## Pb3SnSe2S2 (Pmm2), 1 + 1 superlattice
DFT (r2SCAN) results
remark: doubtful
m_e*: 0.28 m_0

## Al1 Be4 Ir1 (No. 216)
LMBJ results
m_e*: 0.21 m_0